Calculated properties

Within r2SCAN+rVV10//rev-vdW-DF2, HBr adsorbed on Si-terminated ZrSi2(021) (axes c < a < b) (remark: the same calculation in rev-vdW-DF2 missed its lab check on binding energies; some starts fell apart, so it may be short-lived) is found to have an adsorption Gibbs free energy ΔG_ads(T, p) at T = 200 °C and p = 10 Pa, harmonic approximation of 0.74 eV, an adsorption Gibbs free energy ΔG_ads(T, p) at T = 300 °C and p = 10 Pa, harmonic approximation of 0.95 eV and an adsorption Gibbs free energy ΔG_ads(T, p) at T = 400 °C and p = 10 Pa, harmonic approximation of 1.16 eV.

the gas-phase dissociative ionization e⁻ + Si(GeH3)(OMe)3 → Si(OMe)3 + GeH3⁺ + 2 e⁻ was studied in r2SCAN-D4//ωB97X-D3(BJ) (remark: not checked against measurements), where its thermodynamic threshold energy at 0 K equals 11.23 eV.

tetragonal (P42/nmc) ZrO2 with Gd on 12.5% of the cation sites and compensating vacancies on 3.12% of the O sites (clamped to the polar phase's (001) plane at -2% biaxial strain, in its own lowest orientation, one quasi-random Zr28Gd4O62 cell) was studied in DFT (r2SCAN) (remark: not checked against measurements; the tetragonal cell is distorted, and is tetragonal only on average), where its short lattice constant of the pseudocubic cell equals 5.019 Å, its intermediate pseudocubic lattice constant equals 5.203 Å and its longest pseudocubic lattice constant equals 5.220 Å.

(cyclopentadienyl)trimethoxohafnium adsorbed on a full inhibitor layer of bis(dimethylamino)dimethylsilane (bound by SiMe2(NMe2)2 → SiC4H12N* + C2H6N*; 1.3 per nm²) on bare (110) face of tungsten (at a gas pressure of 10 Pa, in a 1.48 nm² simulation cell) was studied in transition-state theory on optB88-vdW//r2SCAN+rVV10 (remark: not checked against measurements; with estimated vibrations), where its log10 of the equilibrium fractional coverage by the intact molecule at 250 °C, ignoring reactions equals -7.8.

the gas-phase dissociation Zr(SiH3)(OMe)3 → Zr(SiH3)(OMe)2 + OCH3 was studied in r2SCAN-D4//ωB97X-D3(BJ) (remark: not checked against measurements), where its bond dissociation energy D_0 equals 4.93 eV.

Within optB88-vdW//rev-vdW-DF2, the reaction SiCl3F* → SiCl3* + F* on Si-terminated PtSi(011) (axes b < a < c) (remark: not checked against measurements) is found to have an energy of reaction with all species adsorbed separately of -1.24 eV.

Within DFT (r2SCAN), an O atom (bonded to 2 In and 2 Zn; 2.93 Å from the defect) at an O vacancy (charge 0; the missing O was bonded to 3 In and 1 Zn; nearest metals Zn at 1.8 Å, In at 2.0 Å, In at 2.5 Å, In at 2.7 Å and Zn at 2.8 Å) in amorphous In-Zn oxide (In:Zn = 1:1) (remark: not checked against measurements; a learned potential made the glass; with the core hole its sign may differ) is found to have an O 1s XPS binding energy shift (initial-state approximation) referenced to the mean of all O sites in the defect-free film of -0.23 eV and a defect-induced initial-state shift in the O 1s binding energy of the same atom of 0.04 eV.

Within ωB97M-V/SMD//B3LYP-D4, the second intermediate in the aqueous cleavage of the Si-Si bond of Si(SiH3)2F-SiH3 (a cluster model of silicon) by OH⁻ (3 further explicit waters, etchant at 1 mol/L, associative path; at this point: with the bond broken and a new group on the center) is found to have an IAO charge on the central Si atom of 1.10 e, an IAO-derived partial atomic charge on the Si being displaced of -0.23 e and a Wiberg bond index (WBI) for the new Si-O bond of 0.81.